{"formula": "ordered SrTe0.5S0.5", "sg": "No. 166", "case": "holes", "xc": "HSE06 + SOC", "highest power factor over relaxation time (with a coefficient of at least 100 microvolt per K, 900 K) [×10¹⁰ W/(m K² s)]": 16}
{"formula": "thortveitite-type dicalcium diarsenate", "sg": "No. 12", "xc": "DFT (r2SCAN)", "remark": "has imaginary modes", "most imaginary phonon frequency [cm-1]": -78, "highest phonon frequency [cm-1]": 981, "highest longitudinal phonon frequency at gamma [cm-1]": 981}